First-principles data

Calculations on tetragonal Cs2CaAt2Cl2 (I4/mmm, tetragonal) with r2SCAN+rVV10 yield a shortest Ca–Cl distance of 2.73 Å, a shortest Ca–At distance of 3.21 Å and a shortest Cs–Cl distance of 3.67 Å.
Calculations on Na2TlPSe4 (P-421c) with r2SCAN+rVV10 yield an average volume per atom of 25.4 Å3/atom.
With r2SCAN meta-GGA, we obtain for hexagonal Sc6MnSn2 (P-62m, hexagonal) a spectral position of the reflectivity minimum of 400 nm and a dip reflectance of 37 %.
With r2SCAN+rVV10, we obtain for orthorhombic Ag2TeS3 (Cmc2_1, orthorhombic) an average Bader charge of Ag of 0.44 e, an average Bader charge of Te of 1.15 e and an average Bader charge of S of -0.68 e.